Calculations on Sc₄AgAu₂Zn (space group No. 166) with r2SCAN yield a hyperbolic bandwidth of 0.00 eV and an average interband ε₂ between 800 and 2500 nm of 19.
With r2SCAN, we obtain for La₂Pd₄Zn₃ (space group No. 64) a hyperbolic bandwidth of 0.00 eV and an average interband ε₂ between 800 and 2500 nm of 43.
With r2SCAN, we obtain for Sc₆Ir₅Al (space group No. 71) a hyperbolic bandwidth of 0.00 eV and an average interband ε₂ between 800 and 2500 nm of 70.
Calculations on Sc4Rh5Cu (space group P4/mmm) with r2SCAN yield a hyperbolic bandwidth of 0.00 eV and an average interband ε₂ between 800 and 2500 nm of 40.